Calculated properties

| crystal | symmetry | system | functional | result |
|---|---|---|---|---|
| InCu3O2 (indium copper oxide) | R-3m, rhombohedral | (0001)-oriented surface, 13.1 Å thick | DFT-PBE | calculated energy band gap 0.46 eV |
| L10 CuNi | - | - | DFT-PBEsol | a-axis length 2.468 Å; unit-cell edge length c 3.544 Å; crystallographic density D_x 9.403 g cm⁻³; mean nearest-neighbour distance 2.468 Å; minimum distance between any two atoms 2.468 Å |